| Crystal | System | Theory | Ru-C distance in the transition state (breaking bond) [Å] | Magnitude of the transition state's imaginary frequency (rigid slab) [cm-1] | Net Bader charge on the adsorbate in the transition state [e] | Zero-point correction to the forward barrier [eV] |
|---|---|---|---|---|---|---|
| reaction Ru(chd)(CO)3* → Ru(chd)(CO)2* + CO* on Ru(0001) | chd: 1,3-cyclohexadiene | rev-vdW-DF2 | 2.72 | 64 | -1.14 | -0.02 |